{"compound": "a-HfO₂ with a crystalline AlIr overlayer", "method": "r²SCAN", "remark": "a learned potential made the glass", "Φm,vac (separated metal slab) [eV]": 4.545, "rigid work of separation [J m⁻²]": 2.724}
{"compound": "a-HfSiO₄ with a crystalline Nb₃MoC₄ overlayer, with 7 interfacial O atoms per nm²", "method": "r²SCAN", "remark": "a learned potential made the glass", "Φm,vac (separated metal slab) [eV]": 5.208}
{"compound": "a-HfO₂ with a crystalline NbTaC₂ overlayer, with 2 interfacial O atoms per nm²", "method": "r²SCAN", "remark": "a learned potential made the glass", "Φm,vac (separated metal slab) [eV]": 5.512, "rigid work of separation [J m⁻²]": 3.515}
{"compound": "a-ZrO₂ with a largely disordered Ni₃Hf overlayer, with 7 interfacial O atoms per nm²", "method": "r²SCAN", "remark": "a learned potential made the glass", "Φm,vac (separated metal slab) [eV]": 4.674}
{"compound": "a-ZrO₂ with a Ta₃Ga overlayer", "method": "r²SCAN", "remark": "a learned potential made the glass", "Φm,vac (separated metal slab) [eV]": 4.088, "rigid work of separation [J m⁻²]": 2.453}
{"compound": "a-Al₂O₃ with a CdZr overlayer", "method": "r²SCAN", "remark": "a learned potential made the glass", "Φm,vac (separated metal slab) [eV]": 3.680, "rigid work of separation [J m⁻²]": 1.173}
{"compound": "a-ZrO₂ with a crystalline MoN overlayer, with 4.5 interfacial O atoms per nm²", "method": "r²SCAN", "remark": "a learned potential made the glass", "Φm,vac (separated metal slab) [eV]": 5.861}
{"compound": "a-ZrO₂ with a Tc₃Ni overlayer", "method": "r²SCAN", "remark": "a learned potential made the glass", "Φm,vac (separated metal slab) [eV]": 4.343, "rigid work of separation [J m⁻²]": 2.379}